Formula & Symmetry & Method & Result \\
\hline
monoclinic Au₆AgY₂ & C2/m & r2SCAN & L* (CIELAB colour) 77; redness (a*) -1; CIELAB b* 8; C* (CIELAB color) 8 \\
tetragonal InRh₅Mg₄ & P4/mmm & r2SCAN & interband imaginary permittivity ε″ at 3 eV 8.4; interband imaginary permittivity ε″ at 5 eV 6.7 \\
Sr2Ir2Ge & C2/c & r2SCAN & ΔH_f -0.56 eV/atom \\
tetragonal NiMg₈ & I4/mmm & r2SCAN & interband imaginary permittivity ε″ at 0.5 eV 74; interband imaginary permittivity ε″ at 0.75 eV 47; interband imaginary permittivity ε″ at 1 eV 53; interband imaginary permittivity ε″ at 1.25 eV 57; interband imaginary permittivity ε″ at 1.5 eV 48; interband imaginary permittivity ε″ at 2 eV 22 \\
tetragonal Ir₂Hf & I4₁/amd & r2SCAN & Hf 5d partial density of states at the Fermi level per eV per Hf atom 0.33; Ir 5d partial density of states at the Fermi level per eV per Ir atom 0.50 \\
hexagonal Zn₃Mg₃Sr & P6₃/m & r2SCAN & unscreened Drude ħω_p 4.13 eV; smallest principal value of unscreened ħω_p 3.99 eV; position of the lowest plasmon resonance 11.10 eV; plasmonic quality factor −ε_1/ε_2 at 633 nm 1.0; α_s (opaque sample) 24 %; T_vis of a 10 nm film 22 % \\
hexagonal Ni₂CaH₆ & P6/mmm & r2SCAN & avg. Bader vol. (Ca) 13.1 Å^3; avg. Bader vol. (Ni) 12.2 Å^3; avg. Bader vol. (H) 5.6 Å^3 \\
monoclinic SnUTl₂Se₄ & P2/m & r²SCAN+rVV10 & ΔH_f -0.89 eV/atom \\
tetragonal Zr₂La₂O₅S₂ & I4/mmm & r2SCAN & shear modulus G 52.8 GPa; Young's modulus E 139 GPa; Poisson's ratio ν 0.32; ρ_calc 5.07 g/cm^3; hydrostatic bulk modulus 128 GPa; universal anisotropy index A^U 0.78 \\
monoclinic Ca₂AsBr & C2/c & r²SCAN+rVV10 & energy separation between the two highest valence bands 0.13 eV \\
C12H19N3O3 & P21 & r²SCAN+rVV10 & electron effective mass along the a axis 3.9 m_0; effective mass of electrons along the crystallographic b axis 4.7 m_0 \\
tetragonal Al₁₄Ti & P4₂/mnm & r2SCAN & avg. Bader vol. (Ti) 12.1 Å^3; avg. Bader vol. (Al) 16.6 Å^3 \\
monoclinic HgKBrF₂ & P2₁/m & r²SCAN+rVV10 shifted to the HSE06 gap & refractive index along the b axis at 589 nm 1.68; n(589 nm) at 34° from c 1.70; refractive index at 589 nm for light polarized at 24° to a 1.90 \\
Li2YReN4 & C2 & r²SCAN shifted to the HSE06 gap & lowest photon energy with direct absorption coefficient α_dir ≥ 1 μm⁻¹ 3.61 eV; theoretical absorption onset relative to the band gap 0.25 eV; lowest photon energy with direct absorption coefficient α_dir ≥ 10 μm⁻¹ 3.68 eV; linear absorption coefficient (direct transitions, 589 nm) 0.00 per μm; ideal PCE at 0.5 μm absorber thickness (direct transitions only) 0.8 % \\
Pd5Zn3 & Pbam & r2SCAN & ΔH_f -0.51 eV/atom \\
Ti5Ge3N & P63/mcm & r2SCAN & unscreened Drude ħω_p 2.52 eV; smallest principal value of unscreened ħω_p 2.18 eV; position of the lowest plasmon resonance 17.48 eV; α_s (opaque sample) 48 %; T_vis of a 10 nm film 24 %; hyperbolic bandwidth 0.00 eV \\
monoclinic PtPd₃Zr₄ & Pm & r2SCAN & unscreened Drude ħω_p 2.91 eV; smallest principal value of unscreened ħω_p 2.63 eV; position of the lowest plasmon resonance 14.28 eV; plasmonic quality factor −ε_1/ε_2 at 633 nm 0.06; α_s (opaque sample) 44 %; T_vis of a 10 nm film 27 % \\
C16H13BF2O3 & P-1 & r²SCAN+rVV10 & ΔH_f -0.43 eV/atom \\
monoclinic Cu₄Pt₃Ti₂ & C2/m & r2SCAN & L* (CIELAB colour) 81; redness (a*) 0.00; CIELAB b* -1; C* (CIELAB color) 1 \\
rhombohedral SrCr₃B₄O₁₂ & R32 & r²SCAN+U & mean atoms-in-molecules (AIM) charge on Sr 1.66 e; mean atoms-in-molecules (AIM) charge on Cr 2.02 e; mean atoms-in-molecules (AIM) charge on B 2.42 e; mean atoms-in-molecules (AIM) charge on O -1.45 e \\
triclinic Mo₄Y₃LaO₁₄ & P1̄ & r²SCAN+U & mean atoms-in-molecules (AIM) charge on La 2.16 e; mean atoms-in-molecules (AIM) charge on Y 2.27 e; mean atoms-in-molecules (AIM) charge on Mo 2.37 e; mean atoms-in-molecules (AIM) charge on O -1.32 e \\
cubic AcNaFr₂Br₆ & Fm3̄m & HSE06 & theoretical VBM–CBM gap 5.28 eV \\
Cs2SnSeS2 & C2/m & r²SCAN+rVV10 & K/G 2.44; longitudinal speed of sound 2.52 km s⁻¹; transverse sound velocity 1.30 km s⁻¹; Debye velocity 1.45 km s⁻¹; Debye temperature θ_D 130 K; minimum lattice thermal conductivity κ_min 0.26 W m⁻¹ K⁻¹ \\
CsK2PtO2 & Pnnm & r²SCAN+rVV10 & ΔH_f -1.13 eV/atom \\